Simulation summary

DFT-r2SCAN gives Y4Ga2Te (I-42d) (remark: metallic, and in good metals electrons carry most of the heat) a B/G of 1.72, a v_l of 4.38 km/s, a speed of sound (transverse waves) of 2.50 km/s, a mean sound velocity v_m of 2.78 km/s, a θ_Debye of 278 K and a κ_L,min of 0.59 W/mK.